Calculated properties

Al3GaN3As in Cm, pressurized to 8 GPa | hybrid DFT (HSE06) | V/N: 12.6 Å^3/atom
Y2MgGeN4 in I-42m | M11-L | hole effective mass m_h* harmonically averaged over directions: 1.923 m₀
In2Ga4PSb5 in P3m1, biaxial ε_∥ = +1.2%, (11-20) plane | MACE-MPA-0 (machine-learned potential) | E(ε) − E(0): 2.507 meV atom⁻¹ | average in-plane stress (tensile positive): 1.092 GPa
PtSnS2Se2 in P-6m2 | optB86b-vdW | c33: 68.13 GPa | c44: 3.94 GPa | Poisson's ratio from the Hill-averaged bulk and shear moduli: 0.383
Mo2TaTi2 in R-3m | EAM (force field) | K_0: 166 GPa
Pt2NaSe3 in R-3m | hybrid DFT (HSE06) (remark: without LO-TO splitting) | highest phonon wavenumber at q = 0 (without LO–TO splitting): 236 cm^-1
InTa3 in Pm-3n | DFT (PBEsol) | V/N: 18.2 Å^3/atom
rutile SnO2, uniaxial strain ∥ [001]: -3%, transverse dimensions constant | DFT (PBEsol) | lowest Γ-point phonon frequency excluding acoustic modes (imaginary reported as negative): 69.83 cm^-1
V6AgNi in Pm-3 | PET-OMat-S (machine-learned potential) | V/N: 13.6 Å^3/atom
SnLaAl in P4/nmm | DFT (r2SCAN) | density ρ: 5.870 g/cm^3 | mean NN distance: 3.024 Å | unit-cell parameter a: 4.691 Å | lattice parameter c: 7.316 Å | average nearest-neighbor distance at the 12-coordinate Al site: 3.169 Å
GaAl4N2As3 in I-4m2 | PET-OMat-S (machine-learned potential) | polycrystalline shear modulus in the Voigt-Reuss-Hill approximation: 52.40 GPa | Young's modulus (Voigt–Reuss–Hill average): 132.7 GPa | c11: 171.4 GPa | c12: 46.30 GPa | c13: 75.06 GPa | c33: 117.5 GPa
Al4NiLaGe2 in R-3m, biaxial ε_∥ = -2%, (0001) plane | r2SCAN+rVV10 | V/N: 18.8 Å^3/atom
MgGeS2 in R-3m | AM05 | lowest Γ-point phonon frequency excluding acoustic modes (imaginary reported as negative): 77.19 cm^-1
Al3B2P4Sb in R3m | hybrid DFT (HSE06) | calculated bandgap energy: 0.00 eV
CuK4RbSb2 in R-3m | DFT (PBEsol) | hole effective mass m_h* harmonically averaged over directions: 0.846 m₀ | polycrystalline shear modulus in the Voigt-Reuss-Hill approximation: 5.28 GPa | Young's modulus (Voigt–Reuss–Hill average): 14.35 GPa | c11: 32.73 GPa | c12: 12.48 GPa
Cu4Mo in I4/m | PET-OMat-S (machine-learned potential) | heat of formation: 0.31 eV atom⁻¹